Computed values

formula; space group; case; method; remark; WF [eV]; measured
Pt4ZnAl3(100) slab; I4/mmm; thickness t = 10.0 Å; sX-LDA; -; 5.00; -
TiPd2In(10-10) slab; P63/mmc; thickness t = 3.8 Å; HSE06; -; 4.33; -
La5NS4(11-20) slab; R-3m; thickness t = 4.0 Å; r²SCAN; -; 2.29; -
BaPtBi3(010) slab; Pmn21; thickness t = 13.1 Å; vdW-DF-C09; -; 2.93; -
MgAl2B6; -; thin (10-10)-oriented layer, t_film ≈ 14 Å, surface ∥ parent {11-20}_hex, Sn replacing the outermost Al; LDA; doubtful; 4.09; -
Pd8Te; -; thin (110)-oriented layer, ≈12 Å thick, Pd → Pt substitution at the outermost Pd sites; HSE06; -; 5.66; -
MgPd6Ga8(10-11) slab; R-3; thickness t = 11.8 Å; HSE06; -; 4.46; -
ScHfSn(100) slab; P4/nmm; thickness t = 10.5 Å; rev-vdW-DF2; -; 3.92; -
Zr3Co2PtAl3; P-62m; (10-10) surface, 18.0 Å film; rVV10; -; 4.01; -
MgY2; Cmcm; (001) surface, 5.4 Å film; SG4; -; 3.21; -
Fe2Pd8Au; -; (001) film, about 12 Å thick (on the ordered crystal's own axes), with Pt for the outermost Pd; HSE12s; doubtful: the cells may be in different spin or electronic states, so their differences needn't come from the stated change; 4.70; -
LuPtAl(100) slab; Pnma; thickness t = 10.0 Å; rMS-RPBEl; -; 2.79; -
ScZrRuIr; F-43m; (110) surface, 11.4 Å film; r²SCAN; -; 4.18; -
WTi2O6(10-10) slab; P-31m; thickness t = 17.2 Å; HSE06; -; 3.21; -
MgScGa(001) slab; Pnma; thickness t = 16.6 Å; PBEsol; -; 3.91; -
Mg2In3(0001) slab; R-3m; thickness t = 12.2 Å; r2SCAN+rVV10; -; 4.22; -
Pt3Cu(110) slab; P4/mmm; thickness t = 9.7 Å; PBEsol; -; 5.60; -
Cu2InSeS2(010) slab; Cc; thickness t = 11.6 Å; r²SCAN; -; 5.59; -
PtNi3(10-10) slab; R-3m; thickness t = 5.3 Å; HSE06; doubtful; 4.47; -
orthorhombic dimolybdenum carbide(110) slab; -; thickness t = 7.4 Å; r2SCAN+SOC; -; 3.76; Mo2C (phase not stated): work function 4.74 eV
La3Pt2NiSn3(10-10) slab; P-62m; thickness t = 19.7 Å; HSE06; -; 2.81; -
ScGe2; Cmcm; (100) surface, 5.8 Å film; r²SCAN; -; 4.08; -
Mg2Pd4AuBi(11-20) slab; R-3m; thickness t = 9.1 Å; AM05; -; 4.11; -
SrZnSn2; P21/m; (010) surface, 13.5 Å film; HISS; -; 3.86; -
In3Ga4Ge2(10-10) slab; P-62m; thickness t = 18.8 Å; PBEsol; -; 4.16; -
germanium dioxide (GeO2); -; thin (001)-oriented layer, ≈10 Å thick, O → Te substitution at the outermost O sites; HISS; doubtful: this k-mesh is coarse for a metal; 5.78; -
Ca2MgRh3(10-10) slab; P63/mmc; thickness t = 14.2 Å; HSE06; -; 2.86; -
Hf2NbCN2(110) slab; I4mm; thickness t = 9.0 Å; rMS-RPBEl; -; 2.46; -
L21 ZrNi2Sn(110) slab; -; thickness t = 4.4 Å; PBEsol; -; 4.12; -
TiV3(100) slab; P4/nmm; thickness t = 6.0 Å; HSE06; -; 3.53; -
YPtSn(10-10) slab; P-62m; thickness t = 19.3 Å; PBEsol; -; 3.41; -
Ba2GaAsP(100) slab; Pmmn; thickness t = 4.3 Å; r²SCAN; -; 2.96; -